| Compound | Symmetry | Theory | Result |
|---|---|---|---|
| SrLaPt2As2 | P-3m1 | DFT (r2SCAN) | absolute value of eQV_zz/h at the lanthanum nucleus 9.58 MHz; max. NQR freq. (La) 2.05 MHz; principal component of the electric field gradient at the arsenic site -13.8 ×10²¹ V/m²; As quadrupolar asymmetry parameter ηQ 0.00; absolute value of eQV_zz/h at the arsenic nucleus 104 MHz; max. NQR freq. (As) 52.0 MHz |
| hexagonal NdAgPb | P6_3mc | DFT (r2SCAN) | average volume per atom 26 A^3/atom |
| Ni12GeSi3 | P4/mmm | DFT (r2SCAN) | occupation n_3d per Ni atom 8.9; centroid of the occupied Ni 3d PDOS (EF = 0) -2.14 eV; occupation n_4s per Ge atom 1.5; centroid of the occupied Ge 4s PDOS (EF = 0) -9.84 eV; occupation n_4p per Ge atom 3.0; centroid of the occupied Ge 4p PDOS (EF = 0) -5.03 eV |
| monoclinic VFePt3 | C2/c | DFT (r2SCAN) | total magnetic moment per atom 0.5 μB per atom |